DFT results

compound; case; theory; remark; binding energy (positive if bound) relative to 2 separate atoms of interstitial H 1.8 Å into the amorphous Si3N4 (Fermi level at mid-gap of GaN) [eV]; binding energy (positive if bound) relative to 2 separate atoms of interstitial H 1.8 Å into the amorphous Si3N4 (Fermi level at the CBM of GaN) [eV]
an N vacancy with added 2 H near the interface of Si3N4 on the polar faces of GaN; 1.4 Å into the amorphous Si3N4 from interface 2, the N face, (000-1), of GaN against Si3N4; r²SCAN; "one site in one model; not checked against measurements"; -1.90; -0.01